Calculated properties

Formula; Case; Method; Remark; Magnitude of the vacuum-level offset between the two faces [eV]
substrate-free Hf0.5Zr0.5O2 film 2 cation layers thick, cut parallel to the (001) plane of the monoclinic P21/c crystal; alternating Hf and Zr planes, 2 H2O adsorbed per 27 Å² cell on each surface; HSE06 on r2SCAN+rVV10 geometries; "not checked against measurements; sensitive to the arrangement of H"; 0.11
unsupported 8-cation-layer ZrO2 (210) slab cleaved from the antipolar Pbca phase; Miller indices referred to a 10.1 × 5.3 × 5.1 Å cell, 3 H2O adsorbed per 74 Å² surface cell on each side; PBEsol on r2SCAN+rVV10 geometries; "not checked against measurements; sensitive to the arrangement of H"; 0.01